Task: estimate the r2SCAN+rVV10 result for Bi2CF2 (P-3m1).
Answer: bulk modulus B_0 88 GPa

Task: estimate the LDA result for Fe2AuPdNi4 (P4/mmm).
Answer: bulk modulus B_0 232 GPa

Task: estimate the PET-OMat-S (machine-learned potential) result for Co₆PtNi₂ (P3̄m1, #164).
Answer: bulk modulus B_0 178 GPa

Task: estimate the SevenNet-l3i5+D3(BJ) (machine-learned potential) result for InGa₂AlSb₄ (Aem2, #39).
Answer: bulk modulus B_0 43 GPa

Task: estimate the vdW-DF3-opt1 result for RhCoInAl (F4̄3m, #216).
Answer: bulk modulus B_0 177 GPa

Task: estimate the rev-vdW-DF2 result for CaSnCl₄ (C2/m, #12).
Answer: bulk modulus B_0 18 GPa

Q: What does PET-OMat-S (machine-learned potential) give for HfCuSi (P63/mmc)?
A: The bulk modulus B_0 is 138 GPa.

Q: What does PBEsol give for Na₉NTe₃ (Pm3̄m, #221)?
A: The bulk modulus B_0 is 25 GPa.

Q: What does PET-OMAD-S (machine-learned potential) give for Zr₄GaSi (I422, #97)?
A: The bulk modulus B_0 is 107 GPa.

Q: What does MACE-MPA-0 (machine-learned potential) give for Mg₆ZnAl (Cmmm, #65) (Cmmm-ordered)?
A: The bulk modulus B_0 is 45 GPa.

Task: estimate the PBEsol result for Ti₆PtIn (Pm3̄, #200).
Answer: bulk modulus B_0 142 GPa

Task: estimate the PET-OMAD-S (machine-learned potential) result for TiPt₃Cu₂ (Cmmm, #65).
Answer: bulk modulus B_0 207 GPa

Task: estimate the PBEsol result for ordered Fe₃Ga₀.₅Al₀.₅ (P4/mmm, #123).
Answer: bulk modulus B_0 184 GPa

Task: estimate the r2SCAN result for Hg₃SnS₄ (Pm3̄m, #221).
Answer: bulk modulus B_0 74 GPa

Task: estimate the LDA+SOC result for U₂Hf (P6/mmm, #191).
Answer: bulk modulus B_0 136 GPa

Q: What does PET-OMAD-S (machine-learned potential) give for Cu₇Ag (Fm3̄m, #225) (with the lattice vectors of Pd₇Ag)?
A: The bulk modulus B_0 is 48 GPa.